{"compound": "pristine (110) face of NiAl", "system": "ordered monolayer of the sulfonic acid C12H26O3S (R-SO3H → RSO3* + ½ H2, R = dodecyl), 3.46 molecules per nm², 2 per cell", "method": "rev-vdW-DF2", "remark": "this kind of calculation missed its lab check; such tilts were far too large", "average tilt of the tails away from the perpendicular to the surface [degrees]": 49.5}
{"compound": "4H-silicon carbide", "space_group": "P6_3mc, hexagonal", "system": "pair made of vanadium substituting for silicon and a silicon antisite on the carbon site, 4H polytype, charge 0, spin 1/2, on the quasi-cubic site of C and the quasi-cubic site of Si, about C1 symmetry, nucleus: V with 4 C at 1.90 to 2.40 Å and 2 Si at 2.28 to 2.61 Å, part of the defect and with the most spin", "method": "DD-PBE0 on HSE06 geometries", "remark": "transition-metal guests' couplings missed their lab check; the orbital term is left out, and may be large", "isotropic part of the ⁵¹V A tensor [MHz]": -54.3, "A_dip(⁵¹V) (A∥ = A_iso + 2A_dip) [MHz]": -79.7}
{"compound": "Al2O3/cation-terminated In0.5Ga0.5As(001)", "system": "O atom (bonded to 2 Al at 1.74 Å and 1 In at 2.17 Å; 3.9 Å from the defect's centre; 1.3 Å into the amorphous Al2O3 from the interface) at a Ga dangling bond (backed by two As and one O) with added Cl (charge 0; 0.1 Å into the In0.5Ga0.5As from the interface) in a stack", "method": "r2SCAN ΔSCF on HSE06 geometries", "remark": "atoms' shifts narrowly missed their lab check; one small model of the interface; the alloy is an ordered stand-in", "oxygen 1s binding energy minus its average over the interior of the amorphous Al2O3 lacking the defect [eV]": -0.76}
{"compound": "BN", "space_group": "F-43m", "system": "B on N's site, net spin 2 μB at charge 0 and 1 μB at charge -1", "method": "HISS", "remark": "the spin is unsure; such barriers missed their lab check, and real ones can be far lower", "Marcus barrier for conduction-band electron capture by the 0 charge state [eV]": 2.39, "activation barrier for capture of a hole at charge -1, Marcus model [eV]": 1.33}
{"compound": "pristine (001) facet of anatase TiO2", "system": "etch step *TiF3 + HF(g) → *TiF3-F + H (on 1 OH) (HF splitting its H-F bond; once the site has reacted with 3 HF), 1.28 nm² cell", "method": "transition-state theory on r2SCAN+rVV10", "remark": "not checked against measurements; the surface is metastable, as it has a lower form", "log10(rate/s⁻¹) per free site, from the gas at 1 Torr and 600 °C": 4.9, "common logarithm of the elementary-step rate constant in s⁻¹ at 25 °C, referenced to the adsorbed state": 8.9, "common logarithm of the elementary-step rate constant in s⁻¹ at 250 °C, referenced to the adsorbed state": 10.5, "common logarithm of the elementary-step rate constant in s⁻¹ at 600 °C, referenced to the adsorbed state": 11.3}
{"compound": "C", "space_group": "Fd-3m", "system": "N on C's site next to Sn on C's site, charge -1, atom: C with 3 C at 1.48 to 1.54 Å and 1 Sn at 2.32 Å, 2.2 Å from the defect", "method": "r2SCAN ΔSCF", "remark": "such values missed their lab check; one k-point can split like atoms by about 0.3 eV", "ΔBE(C 1s) vs. defect-free bulk [eV]": -3.73, "C 1s initial-state CLS vs. defect-free bulk [eV]": -3.31, "screening contribution to the C 1s binding-energy shift with respect to the pristine crystal [eV]": -0.42}
{"compound": "aqueous Si-N bond scission in Si(OH)3-N(SiH3)2 (a cluster representing silicon nitride) by H3PO4 in the presence of H3O⁺", "system": "3 further explicit waters, etchant at 1 mol/L, its parts already together, associative path", "method": "LC-ωPBE-D3(BJ)/SMD//B3LYP-D4", "remark": "this method missed its lab check; ωB97M-V's Si-N barriers are far below those from measured etch rates", "Δ‡G at 25 °C (greatest increase from the reactants or any preceding local minimum) [kJ mol⁻¹]": 61.6, "common logarithm of the transition-state theory (TST) rate per bond per second with 1 molar pre-associated etchant at 25 °C": 2.0}
{"compound": "rock-salt SrO with 8 Ba for Sr in 16 formula units", "system": "one quasi-random cell, stress-free, space group P1", "method": "r2SCAN+rVV10", "remark": "not checked against measurements", "calculated Eg [eV]": 2.61}